First-principles data

amorphous In-Ga-Zn oxide (In:Ga:Zn = 3:1:2), O atom (bonded to 2 Ga and 1 Zn; to 1 In, 2 Ga and 1 Zn without the defect; 3.29 Å from the defect) at interstitial H (charge +1; as a hydroxyl; nearest metals Zn at 2.5 Å, In at 2.5 Å, Zn at 2.7 Å, In at 2.8 Å and Ga at 3.5 Å) by LAK on r²SCAN geometries (remark: such values missed their lab check; a learned potential made the glass; includes a lasting rearrangement of the glass) → quadrupole coupling C_Q of ¹⁷O 4.28 MHz
RuAl(110) (clean surface), surface Ru atom (bonded to 6 Al and 4 Ru, and to O of the adsorbate; level with the adsorbate-free surface's top heavy atom; one of 4 alike) beside reacted O3 (split into 3 × O (on Al and Ru)), adsorbate coverage of 1.00 per nm² by PBEsol ΔSCF on r²SCAN+rVV10 geometries (remark: its lab check passed, but had no case like this; its calibration, in a metal, may not carry over; other products may be lower) → core-level Ru 3d5/2 binding energy (from the Fermi level, calibrated to one measured line) 279.00 eV